Computed values

## Ca-Y-Ag-Ga compound CaYAg$_2$Ga$_4$ (Amm2), -4.5% uniaxial strain parallel to [100]
LDA results
electronic density of states near the Fermi level (within about 0.2 eV): 0.316 states/eV per atom

## Sr3Ge2O7 (I4/mmm)
r2SCAN results
ΔH$_f$: -2.62 eV/atom

## C$_4$H$_6$N$_4$O$_4$ (R$\bar{3}$), at a pressure of 6 GPa
MACE-MPA-0+D3(BJ) (machine-learned potential) results
frequency of the lowest Γ-point optical mode (negative values denote imaginary frequencies): 38.45 cm⁻¹

## CdSe (Fm-3m), +1.8% shear strain between [110] and [001]
r2SCAN results
mean Fermi velocity ⟨v$_F$⟩: 3.119 10⁵ m/s
E$_{strain}$: 0.727 meV atom⁻¹
shear stress: 0.550 GPa

## Ca2Pd3AgSn4 (P-4m2)
PBEsol results
calculated band-gap energy: 0.00 eV

## Co-Ag-Al compound CoAgAl (P3m1)
EAM (force field) results
elastic stiffness constant C$_{44}$: 35.88 GPa
Voigt-Reuss-Hill Poisson ratio ν$_{VRH}$: 0.338
longitudinal wave velocity of the polycrystalline aggregate: 4.806 km/s
speed of sound (shear waves, polycrystal): 2.376 km/s
Θ$_D$ (elastic): 322.2 K

## Co-Au-In compound CoAu$_3$In$_4$ (P$\bar{3}$m1)
PET-OMat-S (machine-learned potential) results
isotropic shear modulus μ (Hill approximation): 17.40 GPa
modulus of elasticity (Hill average): 48.58 GPa
elastic stiffness constant C$_{11}$: 90.50 GPa
elastic stiffness constant C$_{12}$: 73.34 GPa
elastic stiffness constant C$_{13}$: 58.94 GPa
elastic stiffness constant C$_{33}$: 146.2 GPa

## scandium indium sulfide Sc$_2$InS (R$\bar{3}$m), -3% uniaxial strain parallel to [1$\bar{1}$00]
HSE06 results
calculated band-gap energy: 0.00 eV

## Ti2CrIr2CuGa2 (P-4m2)
SevenNet-l3i5 (machine-learned potential) results
mean atomic volume: 14.0 A^3/atom

## chromium iron silicide CrFe$_2$Si$_3$ (Cmmm)
MS-B86bl results
ΔH$_f$: -0.16 eV/atom

## Y$_3$Sc$_3$RhPbSi (P$\bar{6}$), -3.6% biaxial strain parallel to (0001)
r2SCAN results
remark: doubtful: the average over energy may be far from the value at the Fermi level itself, and can even change the other way
electronic density of states near the Fermi level (within about 0.2 eV): 0.971 states/eV per atom

## Ag$_4$SbBi (F$\bar{4}$3m)
WC results
mean atomic volume: 20.5 A^3/atom